| formula | space group | method | result |
|---|---|---|---|
| CuNi2IrO6 | P1 | r2SCAN+U | abs(CQ) for Ir 257 MHz; max. NQR freq. (Ir) 134 MHz |
| Ba8RhAg2Au | P2/m | r2SCAN meta-GGA | abs(CQ) for Au 98.5 MHz; max. NQR freq. (Au) 55.2 MHz |
| Ba2Ir2Ga2B | C2/m | r2SCAN meta-GGA | abs(CQ) for Ir 211 MHz; max. NQR freq. (Ir) 109 MHz |
| Ti3Ir3Ge2Si | P-62m | r2SCAN meta-GGA | abs(CQ) for Ir 99.3 MHz; max. NQR freq. (Ir) 56.0 MHz; EFG tensor eigenvalue Vzz for Ge -0.08 ×10²¹ V/m²; abs(CQ) for Ge 0.372 MHz; max. NQR freq. (Ge) 0.062 MHz |
| La5Sc4Au4 | I4/m | r2SCAN meta-GGA | abs(CQ) for Au 328 MHz; max. NQR freq. (Au) 186 MHz |
| Na3AuS2 | R-3c | r2SCAN meta-GGA | abs(CQ) for Au 810 MHz; max. NQR freq. (Au) 405 MHz |
| CaLa2Y2 | R-3m | r2SCAN meta-GGA | abs(CQ) for La 21.5 MHz; max. NQR freq. (La) 4.61 MHz; EFG tensor eigenvalue Vzz for Y 1.72 ×10²¹ V/m²; Y-site field-gradient asymmetry parameter 0.00 |
| MnAuZn4 | P6/mmm | r2SCAN meta-GGA | abs(CQ) for Au 136 MHz; max. NQR freq. (Au) 67.8 MHz |
| CrIrSbO6 | P42nm | r2SCAN+U | abs(CQ) for Ir 558 MHz; max. NQR freq. (Ir) 298 MHz |
| CaLaAl | C2/m | r2SCAN meta-GGA | abs(CQ) for La 58.8 MHz; max. NQR freq. (La) 12.6 MHz; EFG tensor eigenvalue Vzz for Al -1.37 ×10²¹ V/m²; Al-site field-gradient asymmetry parameter 0.99; abs(CQ) for Al 4.85 MHz; max. NQR freq. (Al) 1.28 MHz |
| LaIrPtGa2 | P4/nmm | r2SCAN meta-GGA | abs(CQ) for Ir 463 MHz; max. NQR freq. (Ir) 232 MHz; EFG tensor eigenvalue Vzz for Pt -7.75 ×10²¹ V/m²; Pt-site field-gradient asymmetry parameter 0.00 |
| C28H24HgN2O2S2 | P-1 | r2SCAN+rVV10 | abs(CQ) for Hg 659 MHz; max. NQR freq. (Hg) 334 MHz |